Ca6Se5S (C2/m, #12), (1 0 -1) facet, Ca6Se5S termination above Ca6Se5S by r2SCAN+rVV10 → outer atoms move out from slab middle (Ca) -0.08 Å, outer atoms move out from slab middle (Se) 0.06 Å, outer atoms move out from slab middle (S) -0.05 Å
Fe5Ni3 (Cmmm, #65), (1 1 0) facet, a half-occupied layer of FeNi termination above Fe by r2SCAN → outer atoms move out from slab middle (Ni) -0.28 Å, outer atoms move out from slab middle (Fe) -0.12 Å
CaCoTe2O8 (Cmmm), (111) surface, ending in half a plane of CoO2 over O by r2SCAN+U → outer atoms move out from slab middle (Co) -0.51 Å
Zr2V2C3 (C2/m), (001) surface, ending in V over C by r2SCAN → outer atoms move out from slab middle (V) -0.09 Å
SrGa2(P2O7)2 (P-1, #2), (0 0 1) facet, a half-occupied layer of SrGa termination above O by r2SCAN → outer atoms move out from slab middle (Ga) -0.86 Å, outer atoms move out from slab middle (Sr) -0.38 Å
SrLaCu2Si2 (P-3m1, #164), (0001) facet, a half-occupied layer of Sr termination above CuSi by r2SCAN → outer atoms move out from slab middle (Sr) -0.37 Å
Ge8Se7S (P-1), (001) surface, ending in 4 Ge over Se3S by r2SCAN+rVV10 → outer atoms move out from slab middle (Ge) -0.04 Å
HoFe2Ge2 (I4/mmm, #139), (1 0 3) facet, Fe termination above Ge by r2SCAN → outer atoms move out from slab middle (Fe) -0.46 Å
Nb2RhPt (I4/mmm, #139), (1 0 1) facet, a half-occupied layer of Rh termination above Nb by r2SCAN → outer atoms move out from slab middle (Rh) -0.22 Å
Sc5As2Se (Pnma, #62), (0 1 1) facet, As termination above Sc by r2SCAN → outer atoms move out from slab middle (As) -0.12 Å
BaTeF6 (Fdd2, #43), (0 1 0) facet, F termination above F by r2SCAN → outer atoms move out from slab middle (F) 0.18 Å
HfTiAs2 (P6_3mc, #186), (10-10) facet, As (out of HfTiAs) termination above HfTi (out of HfTiAs) and 2 As by r2SCAN → outer atoms move out from slab middle (As) -0.13 Å
ScCo2Si2 (I4/mmm), (001) surface, ending in half a plane of Sc over Si by r2SCAN → outer atoms move out from slab middle (Sc) -0.47 Å
Zr6SiSb2 (P-62m, #189), (10-10) facet, Zr termination above Sb by r2SCAN → outer atoms move out from slab middle (Zr) -0.28 Å
cubic Laves phase ZrMo2, (1 0 0) facet, a half-occupied layer of Mo termination above Zr by r2SCAN → outer atoms move out from slab middle (Mo) -0.22 Å
double perovskite strontium yttrium niobate, (0 1 0) facet, O termination above O and SrO by r2SCAN → outer atoms move out from slab middle (O) -0.37 Å
Ca3Ga2As4 (Pnnm), (100) surface, ending in half a plane of Ca over Ga by r2SCAN → outer atoms move out from slab middle (Ca) -0.28 Å
calcium hexafluoroplatinate (R-3, #148), (01-12) facet, F termination above 2 F by r2SCAN → outer atoms move out from slab middle (F) -0.02 Å
cupric tetrafluoroborate (C2/m, #12), (1 0 0) facet, F termination above B, F and 2 F by r2SCAN+rVV10 → outer atoms move out from slab middle (F) 0.04 Å
ThTe (Pm-3m), (110) surface, ending in ThTe over ThTe by r2SCAN+rVV10 → outer atoms move out from slab middle (Te) 0.09 Å, outer atoms move out from slab middle (Th) -0.17 Å
TbPt4In (F-43m, #216), (1 0 0) facet, a half-occupied layer of Tb termination above 2 Pt by r2SCAN → outer atoms move out from slab middle (Tb) -0.45 Å
C4H3KN2O4 (C2/c), (001) surface, ending in H over CO by r2SCAN+rVV10 → outer atoms move out from slab middle (H) 0.00 Å
Co3GaAl2 (P4/mmm, #123), (0 0 1) facet, a half-occupied layer of Ga termination above Co by r2SCAN → outer atoms move out from slab middle (Ga) -0.15 Å
CaBe13 (Fm-3c, #226), (1 1 1) facet, a half-occupied layer of Ca termination above 3 Be by r2SCAN → outer atoms move out from slab middle (Ca) 0.02 Å
Y3CoAlS7 (P6_3, #173), (11-20) facet, Y termination above YS by r2SCAN → outer atoms move out from slab middle (Y) -0.45 Å
Y2Fe2Si2C (C2/m, #12), (0 0 1) facet, YSi termination above Fe by r2SCAN → outer atoms move out from slab middle (Si) -0.03 Å, outer atoms move out from slab middle (Y) -0.06 Å
SrCa3Cu (P2_1/m, #11), (0 0 1) facet, Sr termination above Ca by r2SCAN → outer atoms move out from slab middle (Sr) 0.00 Å
Nb12O29 (C2/m, #12), (1 0 0) facet, a half-occupied layer of O termination above Nb, O, a half-occupied layer of O, Nb, O, O, a half-occupied layer of O and Nb by r2SCAN → outer atoms move out from slab middle (O) -0.07 Å
dicalcium manganate (I4/mmm, #139), (1 1 0) facet, a half-occupied layer of O termination above Ca2MnO2 by r2SCAN+U → outer atoms move out from slab middle (O) -0.27 Å
Sr2BiInSe5 (Cmc2_1, #36), (0 1 0) facet, Se termination above Se by r2SCAN+rVV10 → outer atoms move out from slab middle (Se) -0.10 Å
Ca2PdPtSn4 (Amm2, #38), (1 0 0) facet, a half-occupied layer of CaPd termination above Sn by r2SCAN → outer atoms move out from slab middle (Ca) -0.31 Å, outer atoms move out from slab middle (Pd) -0.65 Å
CaVO2 (R-3m), (21-34) surface, ending in CaVO2 over CaVO2 by r2SCAN+U → outer atoms move out from slab middle (O) -0.10 Å, outer atoms move out from slab middle (V) -0.23 Å, outer atoms move out from slab middle (Ca) 0.06 Å